Sr2TiNbO6 (space group P4/mmm), uniaxial strain ∥ [110]: +2.4%, transverse dimensions constant by DFT-r2SCAN → DOS near EF (about ±0.2 eV) 0.207 states/eV per atom, E_strained − E_unstrained 6.649 meV per atom, longitudinal stress in uniaxial tension (+) or compression (−) 7.304 GPa
Ga3NPAs (space group Cm) by DFT-PBEsol → DOS near EF (about ±0.4 eV) 0.035 states/eV per atom
Cd8SSeTe6 (space group Pmm2), -1% biaxial strain in the (100) plane by DFT-PBE → calculated band gap 0.5 eV
CoCl2 (space group C2/m) by optB86b-vdW → maximum atom-resolved spin moment 2.471 μB; vs experiment: CoCl2 (rhombohedral, R-3m): ordered moment = 3.1 μB (for Co, neutron diffraction)
In4PN3 (space group P-43m) by PET-OMAD-S (machine-learned potential) → empirically estimated Vickers hardness 5.835 GPa, longitudinal wave velocity of the polycrystalline aggregate 5.043 km/s, speed of sound (shear waves, polycrystal) 2.488 km/s, θD^el 319.1 K
Nb3VCN3 (space group Pmm2) by PET-OMAD-S (machine-learned potential) → ΔEf -1.0 eV/atom
Cr2FeCoO6 (space group R3), biaxially strained by -1% in the (11-20) plane by DFT-PBEsol → maximum atom-resolved spin moment 3.352 μB, E_strained − E_unstrained 1.632 meV per atom, half-trace of the in-plane stress tensor (compression negative) -2.874 GPa
Ni3Fe (space group Pmmn) by BLYP → magnetization M 1.1 Bohr magnetons per atom; vs experiment: Ni3Fe (Cu3Au type, Pm-3m): saturation moment per atom = 1.2 μB (0 K, ordered state)
Si7C (space group Amm2) by DFT-r2SCAN → cell parameter a 3.645 Å, unit-cell edge length b 7.356 Å, lattice parameter c 10.39 Å, mass density 2.485 g/cc, average nearest-neighbour interatomic distance 2.143 Å, smallest first-neighbour distance of silicon 1.994 Å
Zr3TiSnAl3 (space group Pm) by PET-OMat-S (machine-learned potential) → Hill shear modulus 50.00 GPa, Young's modulus (Voigt–Reuss–Hill average) 128.8 GPa
PtCuGa (space group F-43m), keeping the PtCuNi lattice by MACE-MPA-0 (machine-learned potential) → minimum optical phonon frequency ω_min at the Γ point (imaginary modes negative) 137.6 cm⁻¹
BiSbS3, sheet by DFT-PBEsol (remark: doubtful) → EA 5.3 eV
MgZn5S5Te (space group P3m1) by PW91 → calculated band gap 0.0 eV
Ag2CuSn (space group Fm-3m) by DFT-PBE → DOS near EF (about ±0.2 eV) 0.216 states/eV per atom, average Fermi velocity 11.92 10⁵ m/s, stiffness matrix element C11 71.93 GPa, stiffness matrix element C12 82.26 GPa, stiffness matrix element C44 29.07 GPa
SnSSe, freestanding sheet by DFT-PBEsol → ionisation energy 6.1 eV
body-centered cubic Ta, under 2 GPa by DFT-PBEsol → DOS near EF (about ±0.2 eV) 1.288 states/eV per atom, average Fermi velocity 6.212 10⁵ m/s, Hill shear modulus 71.58 GPa, Young's modulus (Voigt–Reuss–Hill average) 193.4 GPa, stiffness matrix element C11 299.4 GPa, stiffness matrix element C12 174.5 GPa; vs experiment: Ta (Im-3m) at ambient pressure: shear modulus = 70 GPa; Ta (bcc, Im-3m) at ambient pressure: Young's modulus = 189 GPa, C11 = 267 GPa (single crystal, 298 K), C12 = 154.5 GPa (298 K)